Computed values

| Compound | Space group | Case | Theory | Theoretical largest gap near EF [eV] | Theoretical HOMO-LUMO gap [eV] |
|---|---|---|---|---|---|
| PbZrO3 | Pbam | Ti substituting for Zr, 1 in 8 | DFT-HSE06 | 3.896 | 3.896 |
| LiSrBi | No. 62 | Ca replacing Sr (CaSr), 1 in every 8 substituted | DFT-PBEsol | 0.512 | 0.512 |